DFT results

At the transition-state theory on r2SCAN+rVV10 level, (cyclopentadienyl)trimethoxohafnium adsorbed on a full inhibitor layer of butanethiol (bound by BuSH + OH* → C4H9S* + H2O; 3.3 per nm²), less one molecule per cell, on non-crystalline HfO2 with 6.7 surface OH groups per square nanometer (lateral cell area: 1.19 nm²) (remark: not checked against measurements; one patch of a glass that a learned potential made; with estimated vibrations) shows an Ea(molecular desorption, 250 °C) in the Arrhenius rate law of 1.54 eV, a log10 of the attempt frequency for molecular desorption in s⁻¹ at 250 °C of 21.8, a log10 of the first-order rate constant for molecular desorption in s⁻¹ at 150 °C of 3.5, a log10 of the first-order rate constant for molecular desorption in s⁻¹ at 250 °C of 7.0 and a log10 of the first-order rate constant for molecular desorption in s⁻¹ at 350 °C of 9.4.

At the transition-state theory on r2SCAN+rVV10 level, the reaction Mo(CO)3(cht·H)* + H2 → MoH(CO)3* + cht·H2 on methylated amorphous SiO2 (a model of SiOCH), with 2.8 Si-CH3 and 1.4 OH per nm², carrying the product of O-H* + Mo(cht)(CO)3 → O-Mo(CO)3(cht·H)* (1.45 nm² cell, gas at 10 Pa) (remark: not checked against measurements; a higher saddle may lie on the way; one patch of a glass that a learned potential made; the precursor's own reaction is doubtful; the slab may have a lower form; with estimated vibrations) shows an Ea(from adsorbed state, 250 °C) in the Arrhenius rate law of 0.99 eV, a base-10 logarithm of the Arrhenius A factor for reaction from the adsorbed precursor state in s⁻¹ at 250 °C of 10.0, a base-10 logarithm of the unimolecular rate constant from the adsorbed state in s⁻¹ at 250 °C of 0.5, a log10(k_−1/s⁻¹) for the reverse step at 250 °C of 3.0 and a log10 of the reaction probability at 250 °C of -12.6.